[r²SCAN+rVV10] a parallel bilayer of MoSe2 in AbA AbA stacking, at +1% biaxial strain, sites lettered from the bottom, anions in capitals (remark: not checked against measurements): energy difference ΔE with respect to the AbA BcB stacking order = 74.57 meV per unit cell, interlayer spacing d (between the facing atomic planes) = 3.875 Å
[HSE06-D3(BJ) on r²SCAN+rVV10 geometries] a bilayer of MoSSe (Se-Mo-S from the bottom) on WSe2 in AbA CaC stacking, sites lettered from the bottom, anions in capitals, strained to a common lattice (remark: not checked against measurements; sensitive to the layer spacing, which this method didn't relax): energy difference ΔE with respect to the AbA BcB stacking order = 1.44 meV per unit cell
[r²SCAN+rVV10] bilayer of H-MoSTe (Te-Mo-S from the bottom) on WSe2 with its upper layer shifted 5/12 of the cell's long diagonal from AbA AbA stacking, sites lettered from the bottom, anions in capitals, strained to a common lattice, AbA BcB is at 1/3 (remark: not checked against measurements): energy difference ΔE with respect to the AbA BcB stacking order = 6.48 meV per unit cell, interlayer spacing d (between the facing atomic planes) = 3.569 Å, change in electrostatic potential from the bottom vacuum to the top vacuum = -1476.6 mV
[optB86b-vdW] a parallel bilayer of WSe2 in AbA AbA stacking, at +2% biaxial strain, sites lettered from the bottom, anions in capitals (remark: not checked against measurements; sensitive to the choice of valence shells): energy difference ΔE with respect to the AbA BcB stacking order = 77.25 meV per unit cell, interlayer spacing d (between the facing atomic planes) = 3.802 Å